First-principles data

crystal, symmetry, theory, mean interband ε2 from 800 to 2500 nm
barium aluminum germanide Ba2Al3Ge, "Pmm2, No. 25", r2SCAN, 11
intermetallic TiMoZn6, "P4/mmm, No. 123", r2SCAN, 21